First-principles data

monoclinic C10H7Cu3I2N2S (C2/m) by r2SCAN+rVV10 → rigidity modulus 8.3 GPa, Young modulus 21.7 GPa, negative ratio of transverse to axial strain 0.31, ρ_calc 3.21 g/cc, hydrostatic bulk modulus 16.1 GPa, universal elastic anisotropy (A_U) 6.7